Simulation summary

[revPBE] orthorhombic Sr2OCl2 in Cmmm: theoretical bandgap energy = 3.55 eV
[LDA (VWN)] trigonal RuSe2 in P-3m1: theoretical bandgap energy = 0.00 eV; vs measured: RuSe2 (Pa-3): band gap = 0.9 eV
[r2SCAN meta-GGA] hexagonal Mn3IrAl3Sn in P-6m2: theoretical bandgap energy = 0.00 eV
[GFN1-xTB (tight binding)] hexagonal B6N5P in P-6m2, at 2 GPa (remark: doubtful: it relaxed to a cell whose proportions differ from the given one's by over 8%): theoretical bandgap energy = 0.06 eV
[PBE+D3(BJ)] trigonal TiVCl6 in P-31m, -0.8% uniaxial strain along [0001]: theoretical bandgap energy = 0.00 eV
[PBE+D3] rhombohedral Al2AsSb in R3m, +1.5% biaxial strain in the (0001) plane, other dimensions held: theoretical bandgap energy = 0.36 eV
[DFT-LDA] orthorhombic PbPd3S4 in Pmmm, on the lattice of PbPt3S4: theoretical bandgap energy = 0.00 eV
[r2SCAN meta-GGA] orthorhombic AuSn2Sb2 in C222, -0.75% uniaxial strain along [100]: theoretical bandgap energy = 0.00 eV